Compound & Space group & System & Functional & Remark & Result \\
\hline
adsorbate-free ($\bar{1}$11) face of monoclinic-phase HfO$_2$ & - & band of the rock of CH3 bonded to Si (mixed with the antisymmetric Si-C stretch of CH3 bonded to Si; the 2nd highest in wavenumber of 3 such; 2 modes per cell) at the reacting site after the step SiMe3Cl → SiMe3* + Cl*, in-plane cell area of 1.3 nm² & rev-vdW-DF2 & such values missed their lab check in r2SCAN+rVV10; the product may have lower forms & intensity-weighted average harmonic wavenumber 739 1/cm \\
unmodified ZrO$_2$(001) in the monoclinic phase & - & ordered monolayer of the sulfonic acid C8H18O3S (R-SO3H → RSO3* + H*, R = octyl, H* on a surface anion), 2-molecule cell, 2.48 molecules/nm² & rev-vdW-DF2 & this kind of calculation missed its lab check; includes a rearrangement of the surface & height of the monolayer's topmost atom above that of the uncoated surface, excluding hydrogen atoms 6.8 Å \\
additional bismuth atom in the amorphous W$_{50}$Si$_{20}$N$_{30}$ matrix & - & seeded in the largest open-volume sites and relaxed, site-averaged & PBEsol on r2SCAN geometries & not checked against measurements; a learned potential made the glass & solution energy referenced to bulk Bi 1.73 eV \\
solid Gd(C10H10F7O2)3(bipy) (C10H10F7O2 has SMILES CC(C)(C)C(=O)C=C([O-])C(F)(F)C(F)(F)C(F)(F)F) & - & molecular crystal, space group P21/c, 4 formula units per primitive cell, hypothetical packing copied from the Dy analogue & rev-vdW-DF2 & - & average Gd-O bond distance 2.345 Å; average Gd-N bond distance 2.553 Å; minimum intermolecular F–C distance 3.00 Å; intermolecular d$_{min}$(H···H) 2.17 Å; minimum intermolecular F–H distance 2.46 Å \\
V_O–2H complex near the HfO$_2$/Ge(001) interface & - & a-HfO$_2$, 0.4 Å from interface 1 = upper Ge(001) surface in contact with HfO$_2$ & HISS & one site in one model; one charge is only metastable; the passivant doesn't stay bonded at the defect; an unsure charge correction; the same calculation in HSE06 missed its lab check & E$_t$ − E$_v$ (+3/+2), Ge -0.30 eV \\
additional vanadium atom in the amorphous Ta$_{36}$Si$_{14}$N$_{50}$ matrix & - & seeded in the largest open-volume sites and relaxed, site-averaged & r2SCAN meta-GGA & not checked against measurements; a learned potential made the glass; the glass settled further at some sites; an estimate, as the glass settled further at some sites & solution energy referenced to bulk V -0.51 eV \\
the gas-phase dissociative ionization e⁻ + GaBr3(NHMe2) → GaBr3 + HNMe2⁺ + 2 e⁻ & - & - & CCSD(T)//ωB97X-D3(BJ) & not checked against measurements & thermochemical reaction threshold ΔE(0 K) 9.92 eV \\
glassy As$_2$Se$_3$ & - & reaction As-As + HF → As-F + H-As of one molecule with one As-As bond, at one 2.57 Å bond picked for a low product, with the attacked As bonded to 2 Se and 1 As, and the leaving As to 2 Se and 1 As at angles of 97° and 98° to the bond & PBE0-D3(BJ) on r2SCAN+rVV10 geometries & not checked against measurements; a learned potential made the glass & encounter complex energy relative to the infinitely separated molecule and glass -0.28 eV \\
one adsorbed Mn atom on an Ta(100) substrate & - & - & transition-state theory on r2SCAN+rVV10 & this method missed its lab check on barriers; functionals disagree on its spin & per-path rate constant for hopping in the lowest-barrier direction at 25 °C 7.8e-07 s⁻¹; per-path rate constant for hopping in the lowest-barrier direction at 100 °C 0.0042 s⁻¹; per-path rate constant for hopping in the lowest-barrier direction at 250 °C 76 s⁻¹; per-path rate constant for hopping in the lowest-barrier direction at 400 °C 18000 s⁻¹ \\
Si_2Ge≡Ge• dangling bond with added H, near the SiO$_2$/relaxed Si$_{0.5}$Ge$_{0.5}$(001) interface & - & depth in Si$_{0.5}$Ge$_{0.5}$ = 0.6 Å, relative to interface 2 & HSE06 hybrid DFT & one site in one model & spin-only total magnetic moment of the supercell, charge state 0 0.00 μB \\
zinc-blende InP & F-43m & As on In's site, net spin 1 μB at charge +1 and 0 μB at charge 0 & DD-r2SCAN & such barriers missed their lab check, and real ones can be far lower & nonradiative electron capture barrier in the Marcus approximation, charge state +1 before capture 0.19 eV; hole capture barrier E$_b$ (classical, CCD, initial charge state q = 0) 0.98 eV; ΔE$_b$ for h⁺ capture (Marcus), initial charge state 0 0.72 eV \\
amorphous InGaZnO$_4$ surface model (OH coverage = 6.9 nm⁻²) & - & band of the antisymmetric deformation of SiH3 bonded to O (one mode per cell) at the reacting site before the step O-H* + O-SiH3* → (O)2SiH2* + H2 (earlier: SiH3(NiPr2) binds at O-H and loses NiPr2 as HNiPr2), in-plane cell area of 1.2 nm² & rev-vdW-DF2 & not checked against measurements; one small patch, and a learned potential made the glass & integrated IR absorption intensity per cell, polarised along the surface normal 2.9 km/mol \\
amorphous In-Ga oxide (In:Ga = 3:1) & - & Ga atom (bonded to 4 O at 1.81 to 1.86 Å) (the 3rd highest in coupling of 3 such), defect-free, quenched sample 7 & LAK on r2SCAN geometries & such values missed their lab check; a learned potential made the glass & ⁷¹Ga quadrupole coupling constant (C_Q) -11.8 MHz \\
transition state of the gas-phase ligand metathesis of Si(CH$_3$)$_2$(OCH$_3$)$_2$ with Al(CH$_3$)$_3$ yielding Si(CH$_3$)$_3$(OCH$_3$) and Al(CH$_3$O)(CH$_3$)$_2$ & - & singlet pathway & ωB97X-D3(BJ) & - & distance between the Al and O atoms of the bond being made 1.81 Å; forming-bond Al-O Mayer BO 0.65 \\
anatase polymorph of TiO$_2$ with 1 Sc and 1 Sb incorporated substitutionally at Ti sites for every 16 formula units & - & most favorable arrangement found, cell and ions relaxed, space group Pm, axes referred to ideal anatase, a ≤ b & r2SCAN+rVV10 & not checked against measurements; includes local shifts around the defects & site-averaged Ti polar displacement δ$_a$ 0.000 Å; average polar displacement of Ti along b 0.004 Å; c component of the average Ti polar displacement 0.004 Å; ionic polarisation (point-charge model, formal valences) 0.9 μC/cm² \\
protolysis reaction HfI$_4$(g) + (CH$_3$)$_3$CNH$_2$(g) → Hf((CH$_3$)$_3$CNH)I3(g) + HI(g) & - & - & transition-state theory with Eckart tunneling on r2SCAN-D4//ωB97X-D3(BJ) & the same calculation in ωB97M-V missed its lab check on rates & log₁₀ of the rate coefficient in cm³ molecule⁻¹ s⁻¹ at 100 °C in the high-pressure limit -22.1; log₁₀ of the rate coefficient in cm³ molecule⁻¹ s⁻¹ at 200 °C in the high-pressure limit -20.6; log₁₀ of the rate coefficient in cm³ molecule⁻¹ s⁻¹ at 300 °C in the high-pressure limit -19.6; log₁₀ of the rate coefficient in cm³ molecule⁻¹ s⁻¹ at 400 °C in the high-pressure limit -18.9 \\